First-principles data

PdNO2Br6 (space group Cmmm), at 1.5 GPa by r2SCAN+D3(BJ) -> lowest zone-centre optic mode frequency (negative when imaginary) -53.53 cm⁻¹